Simulation summary

Compound; Symmetry; Theory; C_abs/V of a small sphere in water (400–700 nm) [μm²/μm³]; C_abs/V of a small sphere in water (700–1350 nm) [μm²/μm³]
NiAs-type VP; P63/mmc; r²SCAN; 14; 4.4